DFT results

## hcp Cu, (0001) surface plane, film thickness 10.5 Å
PW91 results
remark: doubtful: it includes the strain energy of another functional's geometry
surface energy γ: 1.49 J/m2
experiment: Cu (Fm-3m): mean surface energy = 1.7 J/m² (approximate, solid-vapour)

## Sc1 Si4 Sr1 (space group I-4m2), (100) surface plane, film thickness 4.2 Å
r²SCAN results
surface energy γ: 0.78 J/m2

## Fe1 Ni1 Pt2 (space group P4/mmm), (110) surface plane, film thickness 7.7 Å
PBE results
surface energy γ: 2.05 J/m2

## ordered Cd<sub>0.5</sub>Zn<sub>0.5</sub>S (space group R3m), (11-20) surface plane, film thickness 7.9 Å
vdW-DF-cx results
remark: doubtful: it includes the strain energy of another functional's geometry
surface energy γ: 0.51 J/m2